First-principles data

Q: What does r2SCAN ΔSCF on r2SCAN+rVV10 geometries give for a Cl atom (in Cl2HSi; bonded to Si; accepting an H bond from O; one of 2 alike) of reacted SiHCl3 (split into Cl2HSi (on O) and Cl (on La)) on hydroxylated hexagonal La2O3(0001) (10.0 OH/nm²) (coverage 0.83 per nm²) (remark: not checked against measurements; one of several forms of this termination; the surface is metastable, as it has a lower form; other products may be lower)?
A: The initial-state part of the Cl 2p3/2 shift (relative to Cl bonded to Si in gaseous SiHCl3) is -1.50 eV.

Task: estimate the r2SCAN ΔSCF on r2SCAN+rVV10 geometries result for a Cl atom (in Cl3W; bonded to W; accepting an H bond from O; one of 3 alike) of the adsorbed product of the step O-H* + O-WCl4* → (O)2WCl3* + HCl (earlier: WCl5 binds at O-H and loses Cl as HCl) on hydroxylated α-Al2O3(0001) termination with 15.3 μ-OH/nm² (coverage 0.73 per nm²) (remark: not checked against measurements; the product may have lower forms).
Answer: initial-state part of the Cl 2p3/2 shift (relative to Cl bonded to H in gaseous HCl) -2.45 eV

Q: What does r2SCAN ΔSCF on r2SCAN+rVV10 geometries give for a Cl atom (in ClF2; bonded to 2 F, and to O of the surface) of reacted ClF3 (split into ClF2 (on O and Zn) and F (on Zn)) on hydroxylated w-ZnO(0001) with a bridging OH coverage of 5.6 nm⁻² (coverage 0.92 per nm²) (remark: not checked against measurements; the slab has an unscreened polarization field; other products may be lower)?
A: The initial-state part of the Cl 2p3/2 shift (relative to Cl bonded to 3 F in gaseous ClF3) is -2.98 eV.